{"compound": "Y2RuNi", "space_group": "#123", "system": "Lu-for-Y substitution (LuY), 1 in 16", "method": "DFT (r2SCAN)", "DOS within ~0.4 eV of E_F [states/eV per atom]": 0.442}
{"compound": "perovskite LaNiO3", "space_group": "#167", "system": "Bi-for-Ni substitution (BiNi), 1 in 8", "method": "hybrid DFT (HSE06)", "DOS within ~0.4 eV of E_F [states/eV per atom]": 0.167}
{"compound": "W3MoGe2Si6", "space_group": "#12", "system": "Ga-for-Si substitution (GaSi) (next to 3 Mo, 5 Si and 2 W), 1 in 18", "method": "DFT (PBEsol)", "DOS within ~0.4 eV of E_F [states/eV per atom]": 0.196}
{"compound": "Ba2Pd5B4", "space_group": "#12", "system": "S-for-B substitution (SB) (9-fold site), 1 in 12", "method": "r²SCAN+SOC", "DOS within ~0.4 eV of E_F [states/eV per atom]": 0.276}
{"compound": "Ti2Ir9Ni", "space_group": "#123", "system": "neutral vacancy on the Ir sublattice (VIr) (site 3 of 4), 48-atom cell", "method": "DFT (r2SCAN)", "DOS within ~0.4 eV of E_F [states/eV per atom]": 0.921}
{"compound": "Cu2PdGeSe4", "space_group": "#121", "system": "P-for-Se substitution (PSe), 1 in 16", "method": "BEEF-vdW", "DOS within ~0.4 eV of E_F [states/eV per atom]": 0.556}
{"compound": "LaZnIn", "space_group": "P63mc", "method": "MS1", "DOS within ~0.4 eV of E_F [states/eV per atom]": 0.302}
{"compound": "TiIr2RhAl4", "space_group": "#166", "system": "In-for-Al substitution (InAl) (8-fold site), 1 in 16", "method": "hybrid DFT (HSE06)", "remark": "not the ground state; doubtful: the cells may be in different spin or electronic states, so their differences needn't come from the stated change", "DOS within ~0.4 eV of E_F [states/eV per atom]": 0.195, "spin polarization near E_F [%]": 32.84, "net spin magnetization integrated over the cell [μ_B]": 7.424, "highest spin moment of any atom [μ_B]": 1.342}